crystal & space group & observed & theory & calculated band gap [eV] \\
\hline
orthorhombic CsNaF$_{2}$ & Cmcm & - & DFT-HSE06 & 7.79 \\
orthorhombic GaCl$_{2}$ & Pnna & - & r2SCANh & 4.94 \\
monoclinic ZrNbO$_{4}$ & C2/m & - & DFT-HSE06 & 1.11 \\
orthorhombic Cs$_{2}$Se$_{5}$ & P2$_{1}$2$_{1}$2$_{1}$ & - & DFT-HSE06 & 1.72 \\
NaGaTe2 & I-42d & - & HSE06 with spin-orbit coupling & 2.11 \\
tetragonal MgGeAs$_{2}$ & I-42d & - & evGW0 & 1.79 \\
tetragonal AgMg$_{2}$AlS$_{4}$ & I-42m & - & DFT-HSE06 & 3.55 \\
Sc4NiAu3 & P4/mmm & - & DFT-r2SCAN & 0.00 \\
Ba5OS4 & R-3m & - & DFT-HSE06 & 3.08 \\
orthorhombic LaMnSbO$_{6}$ & Pna2$_{1}$ & - & DFT-HSE06 & 3.13 \\
orthorhombic Sc$_{2}$SnTe$_{4}$ & Pnma & - & DFT-HSE06 & 1.14 \\
orthorhombic InAlN$_{2}$ & Pna2$_{1}$ & Al0.5In0.5N (alloy, wurtzite, P63mc): optical gap 2.56 eV (film, sputtered on sapphire, degenerate n-type 10^20-10^21 cm-3, Burstein-Moss shifted) & r2SCANh & 2.75 \\
tetragonal PbTiO$_{3}$ & - & - & DFT-HSE06 & 2.92 \\
CdGaAsS & R3m & - & DFT-HSE06 & 1.47 \\
triclinic Sr$_{18}$Ni$_{13}$O$_{42}$ & P1 & - & r2SCAN+U & 1.05 \\
BiZrO4 & P-1 & - & DFT-HSE06 & 2.26 \\
V8O & P-1 & - & DFT-HSE06 & 0.00 \\
orthorhombic RaGa$_{4}$O$_{7}$ & Pnma & - & DFT-HSE06 & 4.47 \\
hexagonal SrCuP & P6$_{3}$/mmc & - & DFT-r2SCAN & 0.00 \\
hexagonal SrGa(BO$_{3}$)F$_{2}$ & P-62c & - & DFT-HSE06 & 7.18 \\
monoclinic Ca$_{5}$(BO$_{3}$)$_{3}$F & Cm & - & PBE0 & 6.73 \\
GdInO3 & Pnma & - & DFT-HSE06 & 4.23 \\
monoclinic YAlSe$_{3}$ & P2$_{1}$/c & - & DFT-r2SCAN & 2.12 \\
tetragonal MgCdSe$_{2}$ & P-4m2 & - & HSEsol & 2.40 \\